scalar-relativistic r2SCAN gives an isolated neutral He–Ar atom pair (energetically lowest electronic state obtained) an ε_HOMO(R = 0.05 Å) of -3.71 eV, an ε_HOMO(R = 0.07 Å) of -3.57 eV, an ε_HOMO(R = 0.1 Å) of -3.39 eV, an ε_HOMO(R = 0.125 Å) of -3.20 eV, an ε_HOMO(R = 0.15 Å) of -2.52 eV and an ε_HOMO(R = 0.2 Å) of -2.72 eV.

r2SCAN predicts that V_O in amorphous In-Ga-Zn-O (In:Ga:Zn = 1:3:2 at. ratio) (sample size 32 (sites that can act as electron traps), Fermi level at EC) (remark: a learned potential made the glass; not checked against measurements) has a fraction of sites with stable charge state 0 of 53 % and a fraction of sites with stable charge state +2 of 47 %.

r2SCAN ΔSCF gives the nearest metal to an H on metal at interstitial H (charge -1) in amorphous oxide of In and Ga in the atomic ratio 2:1 (remark: not checked against measurements; a learned potential made the glass; some sites include a lasting rearrangement of the glass; most sites probably have a lower form) a 1σ spread of the In 3d core-level binding-energy shift over 6 sites where that atom is In of 0.40 eV.

transition-state theory on PBEsol with r2SCAN+rVV10's prefactor predicts that an isolated Cu adatom on W(110) with 25% Ag in the top layer (remark: not checked against measurements; the added element's arrangement is assumed) has a k_hop per path along the easiest direction (T = 25 °C) of 4.9 s⁻¹, a k_hop per path along the easiest direction (T = 100 °C) of 1100 s⁻¹, a k_hop per path along the easiest direction (T = 250 °C) of 500000 s⁻¹ and a k_hop per path along the easiest direction (T = 400 °C) of 1.5e+07 s⁻¹.